{"formula": "bare Ru(0001) versus methylated amorphous SiO2 (a model of SiOCH), with 2.8 Si-CH3 and 1.4 OH per nm²", "case": "initial uptake of (1-ethyl-1,4-cyclohexadiene)(ethylbenzene)ruthenium after the inhibitor acetic acid (100 Pa; a layer with a one-molecule gap in each cell wherever it stays, which leaves SiOCH with none), precursor at 10 Pa", "xc": "transition-state theory on rev-vdW-DF2//r²SCAN+rVV10 (no better than guessing on published processes)", "remark": "this method missed its lab check on sticking probabilities; first steps on ideal surfaces, not a film's selectivity; one patch of a glass that a learned potential made; the limits are for a further step that takes 1 s or no time; the slab may have a lower form; this approach missed its lab check on selectivity; uptake on Ru(0001) is rough; uptake on SiOCH may be too low", "lower limit of log10 of the uptake-rate ratio Ru(0001)/SiOCH at 150 °C": -17.5, "lower limit of log10 of the uptake-rate ratio Ru(0001)/SiOCH at 250 °C": -13.7, "lower limit of log10 of the uptake-rate ratio Ru(0001)/SiOCH at 350 °C": -11.2, "log10(uptake rate on Ru(0001) / uptake rate on SiOCH) at 150 °C, upper limit": -15.0, "log10(uptake rate on Ru(0001) / uptake rate on SiOCH) at 250 °C, upper limit": -9.1, "log10(uptake rate on Ru(0001) / uptake rate on SiOCH) at 350 °C, upper limit": -5.8}